hexagonal LiPt (P$\bar{6}$m2, #187)
functional: r2SCAN+rVV10
formation energy: -0.59 eV/atom

orthorhombic Ra$_5$Nb$_2$O$_{10}$ (Cmc2$_1$, #36)
functional: r2SCANh
formation energy: -3.00 eV/atom

monoclinic Mg$_2$ZnTe$_3$ (Cc, #9)
functional: r2SCANh
formation energy: -0.93 eV/atom

cubic Mn$_2$FeSi (F$\bar{4}$3m, #216)
functional: r2SCAN meta-GGA
formation energy: -0.22 eV/atom

monoclinic InSbS$_3$ (P2$_1$/m, #11)
functional: r2SCAN+rVV10
formation energy: -0.51 eV/atom

rhombohedral LiScSeS (R3m, #160)
functional: r2SCAN meta-GGA
formation energy: -1.92 eV/atom

monoclinic Ta$_6$O (C2/m, #12)
functional: r2SCAN meta-GGA
formation energy: -0.62 eV/atom

half-Heusler TiPtGe (F$\bar{4}$3m, #216)
functional: HSEsol
formation energy: -1.04 eV/atom